{"compound": "Ga5AlN5P", "space_group": "P3m1, trigonal", "system": "biaxial ε_∥ = +4.5%, (0001) plane", "method": "DFT (r2SCAN)", "density of states within about 0.4 eV of the Fermi level [states/eV per atom]": 0.033}
{"compound": "HfZr2NbO8", "space_group": "P-4m2, tetragonal", "system": "biaxial ε_∥ = -1.5%, (110) plane", "method": "DFT (PBEsol)", "remark": "doubtful", "density of states within about 0.4 eV of the Fermi level [states/eV per atom]": 0.250}
{"compound": "WTiMo2Te8", "space_group": "Cm, monoclinic", "system": "biaxial ε_∥ = +0.5%, (100) plane", "method": "rev-vdW-DF2", "density of states within about 0.4 eV of the Fermi level [states/eV per atom]": 0.435, "energy relative to the unstrained cell [meV/atom]": 0.409, "mean in-plane stress, positive in tension [GPa]": 0.596}
{"compound": "Sr2Cu3InO7", "space_group": "Pmmm, orthorhombic", "system": "under 8 GPa", "method": "DFT (PBE)", "density of states within about 0.4 eV of the Fermi level [states/eV per atom]": 0.246}
{"compound": "MnFe4Ni11", "space_group": "Cm, monoclinic", "system": "biaxial ε_∥ = +2.4%, (010) plane", "method": "DFT (r2SCAN)", "density of states within about 0.4 eV of the Fermi level [states/eV per atom]": 0.738, "spin polarisation near the Fermi level [%]": -61.11, "largest spin moment on one atom [μB]": 3.534}
{"compound": "Ta3AlC2 MAX phase", "method": "LAK", "density of states within about 0.4 eV of the Fermi level [states/eV per atom]": 0.154}
{"compound": "HfW3Mo2N6", "space_group": "C2/m", "method": "DFT-LDA", "density of states within about 0.4 eV of the Fermi level [states/eV per atom]": 0.358}
{"compound": "Ru2CoNiSi8", "space_group": "P4mm, tetragonal", "system": "under 3 GPa", "method": "DFT (PBE)", "density of states within about 0.4 eV of the Fermi level [states/eV per atom]": 0.402}
{"compound": "PbSi5Ge6", "space_group": "P3m1, trigonal", "system": "uniaxial strain ∥ [0001]: +2%", "method": "AM05", "density of states within about 0.4 eV of the Fermi level [states/eV per atom]": 0.136, "energy relative to the unstrained cell [meV/atom]": 2.452, "uniaxial stress, positive in tension [GPa]": 1.821}
{"compound": "Au4C2N3F3", "space_group": "P-62m, hexagonal", "method": "DFT-LDA", "remark": "doubtful", "density of states within about 0.4 eV of the Fermi level [states/eV per atom]": 0.537}
{"compound": "RuCoCu4Al6", "space_group": "P2/m, monoclinic", "system": "under 6 GPa", "method": "DFT (PBEsol)", "density of states within about 0.4 eV of the Fermi level [states/eV per atom]": 0.422}
{"compound": "Ag2CuSn", "space_group": "Pm", "method": "DFT (PBE)", "density of states within about 0.4 eV of the Fermi level [states/eV per atom]": 0.258}
{"compound": "Co9Pt2Pd", "space_group": "P4/mmm, tetragonal", "method": "DFT-LDA", "density of states within about 0.4 eV of the Fermi level [states/eV per atom]": 1.208, "spin polarisation near the Fermi level [%]": -49.01, "largest spin moment on one atom [μB]": 1.684}
{"compound": "TaNb3Se8", "space_group": "P2/m", "method": "r2SCAN+D3(BJ)-ATM", "density of states within about 0.4 eV of the Fermi level [states/eV per atom]": 0.611}
{"compound": "WGeSi", "space_group": "Pm", "system": "+2% biaxial strain in the (001) plane", "method": "DFT (r2SCAN)", "density of states within about 0.4 eV of the Fermi level [states/eV per atom]": 0.177}
{"compound": "NbMn2", "space_group": "P63/mmc", "system": "-1.5% uniaxial strain along [11-20]", "method": "DFT (PBEsol)", "density of states within about 0.4 eV of the Fermi level [states/eV per atom]": 1.476, "spin polarisation near the Fermi level [%]": 0.33, "largest spin moment on one atom [μB]": 0.497}